Computed values

When a sheet of WMoTe4 (-1.5% biaxial strain in its plane) is calculated with GGA-PBEsol, the mean distance to the nearest neighbour is 2.713 Å, the height between the outermost atoms is 4.167 Å, the shortest distance from Mo to its first shell of neighbours is 2.680 Å and the longest distance from Mo to its first shell of neighbours is 2.797 Å. When Mg2SnGeO6 (R3) (+2% biaxial strain in the (11-20) plane, other dimensions held) is calculated with GGA-PBE, the mean distance to the nearest neighbour is 1.997 Å, the shortest distance from O to its first shell of neighbours is 1.910 Å and the longest distance from O to its first shell of neighbours is 2.225 Å. When a sheet of ZrTiTe4 (-1.2% biaxial strain in its plane) is calculated with GGA-PBEsol, the mean distance to the nearest neighbour is 2.780 Å, the height between the outermost atoms is 3.658 Å, the shortest distance from Zr to its first shell of neighbours is 2.849 Å and the longest distance from Zr to its first shell of neighbours is 2.859 Å. We ran GGA-PBE on Ag<sub>3</sub>Cu<sub>2</sub>NiSn<sub>2</sub> (Pm) (-2.25% biaxial strain in (001), no Poisson relaxation) and found that its mean distance to the nearest neighbour is 2.726 Å, its shortest distance from Cu to its first shell of neighbours is 2.670 Å and its longest distance from Cu to its first shell of neighbours is 3.035 Å. When RuNiGe<sub>2</sub> (P4/mmm) (+5.4% [110]/[001] shear strain) is calculated with GGA-PBEsol, the mean distance to the nearest neighbour is 2.473 Å, the shortest distance from Ge to its first shell of neighbours is 2.444 Å and the longest distance from Ge to its first shell of neighbours is 3.009 Å. When HfVN2 (P-6m2) (on the lattice of HfNbN2) is calculated with GGA-PBEsol, the mean distance to the nearest neighbour is 2.194 Å and the mean distance from the V site to its 6 nearest neighbours is 2.165 Å. When Sr<sub>3</sub>Ni<sub>2</sub>O<sub>5</sub> (Immm) (+2.4% biaxial strain in (100), no Poisson relaxation) is calculated with GGA-PBE, the mean distance to the nearest neighbour is 2.149 Å, the shortest distance from Ni to its first shell of neighbours is 1.949 Å and the longest distance from Ni to its first shell of neighbours is 1.974 Å. When CuAu-ordered Ga<sub>2</sub>AsSb (same cell size and shape as In<sub>2</sub>AsSb) is calculated with GGA-PBE, the mean distance to the nearest neighbour is 2.921 Å and the mean distance from the Ga site to its 6 nearest neighbours is 3.040 Å. We ran GGA-PBE on ZrAl (R-3m) (on the lattice of TiAl) and found that its mean distance to the nearest neighbour is 2.867 Å and its mean distance from the Zr site to its 12 nearest neighbours is 2.875 Å. We ran GGA-PBE on a freestanding sheet of BiSb<sub>5</sub>Se<sub>9</sub> and found that its mean distance to the nearest neighbour is 2.851 Å, its height between the outermost atoms is 6.964 Å, its lattice constant a is 4.082 Å, its lattice constant b is 21.24 Å and its mean distance from the Se site to its first shell of neighbours is 2.929 Å. When a freestanding sheet of Si<sub>2</sub>AsP (under an in-plane biaxial strain of +2%) is calculated with GGA-PBE, the mean distance to the nearest neighbour is 2.331 Å, the height between the outermost atoms is 4.687 Å, the shortest distance from P to its first shell of neighbours is 2.285 Å and the longest distance from P to its first shell of neighbours is 2.332 Å. We ran GGA-PBEsol on CuRh<sub>2</sub>N<sub>2</sub>Cl<sub>2</sub> (R3m) (+2.25% biaxial strain in (11-20), no Poisson relaxation) and found that its mean distance to the nearest neighbour is 2.084 Å, its shortest distance from Cl to its first shell of neighbours is 2.297 Å and its longest distance from Cl to its first shell of neighbours is 2.621 Å. We ran GGA-PBE on a freestanding sheet of MoS<sub>3</sub> (uniaxial Δa/a<sub>0</sub> = +1.5% at fixed transverse dimensions, with a the shortest lattice vector) and found that its mean distance to the nearest neighbour is 2.198 Å, its shortest distance from S to its first shell of neighbours is 2.114 Å and its longest distance from S to its first shell of neighbours is 2.863 Å. We ran GGA-PBEsol on Ge3Si3N8 (R3) (-3.6% biaxial strain in the (0001) plane, other dimensions held) and found that its mean distance to the nearest neighbour is 1.736 Å, its shortest distance from N to its first shell of neighbours is 1.708 Å and its longest distance from N to its first shell of neighbours is 1.830 Å. We ran DFT-LDA on HfSiO<sub>4</sub> (I4<sub>1</sub>md) (same cell size and shape as GeSiO<sub>4</sub>) and found that its mean distance to the nearest neighbour is 1.718 Å and its mean distance from the Hf site to its 6 nearest neighbours is 1.941 Å. We ran GGA-PBEsol on InSb (P4/mmm) (same cell size and shape as BiSb) and found that its mean distance to the nearest neighbour is 3.140 Å and its mean distance from the In site to its 6 nearest neighbours is 3.152 Å. We ran r²SCAN on NaLaTi<sub>2</sub>O<sub>6</sub> (Amm2) (same cell size and shape as NaLaHf<sub>2</sub>O<sub>6</sub>) and found that its mean distance to the nearest neighbour is 2.011 Å and its mean distance from the Ti site to its 6 nearest neighbours is 2.061 Å. We ran GGA-PBE on polarite (BiPd) (+1% biaxial strain in (001), no Poisson relaxation) and found that its mean distance to the nearest neighbour is 2.910 Å, its shortest distance from Pd to its first shell of neighbours is 2.893 Å and its longest distance from Pd to its first shell of neighbours is 3.330 Å. We ran GGA-PBE on Zr4CN3 (Cmmm) (+2% uniaxial strain along [001], other dimensions held) and found that its mean distance to the nearest neighbour is 2.308 Å, its shortest distance from Zr to its first shell of neighbours is 2.297 Å and its longest distance from Zr to its first shell of neighbours is 2.350 Å. When PtSSe (C2/m) (-1.5% uniaxial strain along [001], other dimensions held) is calculated with PBE+D3(BJ), the mean distance to the nearest neighbour is 2.424 Å, the shortest distance from S to its first shell of neighbours is 2.374 Å and the longest distance from S to its first shell of neighbours is 2.406 Å. When Sc<sub>4</sub>InAlN<sub>6</sub> (Cm) (+3.6% [100]/[010] shear strain) is calculated with GGA-PBEsol, the mean distance to the nearest neighbour is 2.147 Å, the shortest distance from In to its first shell of neighbours is 2.212 Å and the longest distance from In to its first shell of neighbours is 2.348 Å. We ran GGA-PBEsol on PbCdSeTe (R3m) (on the lattice of HgCdSeTe) and found that its mean distance to the nearest neighbour is 2.842 Å and its mean distance from the Pb site to its 6 nearest neighbours is 3.017 Å. When VNb<sub>2</sub>TaO<sub>8</sub> (Pm) (+4.5% [010]/[100] shear strain) is calculated with GGA-PBEsol, the mean distance to the nearest neighbour is 1.965 Å, the shortest distance from V to its first shell of neighbours is 1.945 Å and the longest distance from V to its first shell of neighbours is 2.044 Å. When BaSr<sub>2</sub>MgGe<sub>2</sub>O<sub>8</sub> (P-3m1) (-4.5% biaxial strain in (0001), no Poisson relaxation) is calculated with GGA-PBE, the mean distance to the nearest neighbour is 1.929 Å, the shortest distance from Ba to its first shell of neighbours is 2.796 Å and the longest distance from Ba to its first shell of neighbours is 2.796 Å.